{"compound": "Be", "space_group": "P63/mmc", "system": "+3.6% shear strain between [0001] and [11-20]", "method": "HSE", "average DOS within approximately ±0.2 eV of the Fermi level [states/eV per atom]": 0.054}
{"compound": "MoHfS3Te", "space_group": "P3m1", "system": "+0.8% biaxial strain parallel to (0001)", "method": "optPBE-vdW", "average DOS within approximately ±0.2 eV of the Fermi level [states/eV per atom]": 0.345, "elastic strain energy [meV atom⁻¹]": 1.547, "average in-plane stress (σxx + σyy)/2 (tensile > 0) [GPa]": 1.475}
{"compound": "InHf3", "space_group": "Pm-3n", "system": "lattice parameters set to Ta3In values", "method": "LDA", "average DOS within approximately ±0.2 eV of the Fermi level [states/eV per atom]": 0.856}
{"compound": "TaHfGe4", "space_group": "C2/m", "method": "r²SCAN", "average DOS within approximately ±0.2 eV of the Fermi level [states/eV per atom]": 0.405}
{"compound": "CoAl", "space_group": "P213", "method": "LDA", "average DOS within approximately ±0.2 eV of the Fermi level [states/eV per atom]": 0.782}
{"compound": "NiPtHfSi2", "space_group": "I-4m2", "method": "vdW-DF-C09", "average DOS within approximately ±0.2 eV of the Fermi level [states/eV per atom]": 0.632}
{"compound": "CsCl-type rhodium aluminide", "system": "under uniaxial strain of -1% in the [110] direction", "method": "r²SCAN", "average DOS within approximately ±0.2 eV of the Fermi level [states/eV per atom]": 0.264, "Fermi-surface average of vF [10⁵ m/s]": 5.844, "elastic strain energy [meV atom⁻¹]": 1.216, "uniaxial stress σ (positive in tension) [GPa]": -2.963}
{"compound": "Zn2NbTi", "space_group": "P4/mmm", "system": "under uniaxial strain of -2% in the [100] direction", "method": "OFR2", "average DOS within approximately ±0.2 eV of the Fermi level [states/eV per atom]": 0.659, "Fermi-surface average of vF [10⁵ m/s]": 3.988, "elastic strain energy [meV atom⁻¹]": 2.481, "uniaxial stress σ (positive in tension) [GPa]": -2.346}